Computed values

## ZnTi4As4Se (I4/mmm), (001) surface, 7.6 Å film
DFT (PBEsol) results
density of states within about 0.2 eV of the Fermi level: 0.948 states/eV per atom

## Cl1 Cr1 O1, neutral Cl vacancy in a sheet, 24-atom cell
DFT (LDA) results
net spin moment of the cell: 25 μB
largest spin moment on one atom: 3.481 μB